Calculated properties

[PET-MAD-S 1.6 (machine-learned potential)] Cd2ZnSSe2 (P3m1) (remark: without LO-TO splitting): ω_max(Γ) = 232 cm^-1
[DFT (PBEsol)] SnCd7 (Fm-3m), lattice parameters set to Ag7Sn values (remark: without LO-TO splitting): ω_max(Γ) = 212 cm^-1
[SevenNet-0 (machine-learned potential)] GaNiO3 (P6_3/mmc), biaxially strained by -1% in the (11-20) plane (remark: without LO-TO splitting): ω_max(Γ) = 581 cm^-1
[r2SCAN meta-GGA] AgBa2As (R-3m) (remark: without LO-TO splitting): ω_max(Γ) = 129 cm^-1
[r2SCAN meta-GGA] Pd5IrAg2 (P2/m) (remark: without LO-TO splitting): ω_max(Γ) = 224 cm^-1
[HSE06 hybrid DFT] InPt3Sb (P-6m2) (remark: without LO-TO splitting): ω_max(Γ) = 212 cm^-1
[r2SCAN meta-GGA] anatase hafnium oxide, at p = 6 GPa (remark: without LO-TO splitting): ω_max(Γ) = 696 cm^-1 [expt.: HfO2 (monoclinic, P21/c) at ambient pressure: highest zone-centre phonon 774 cm⁻¹ (highest Raman-active mode, Raman spectroscopy)]
[HSE06 hybrid DFT] Mg3Te2Se (Immm) (remark: without LO-TO splitting): ω_max(Γ) = 228 cm^-1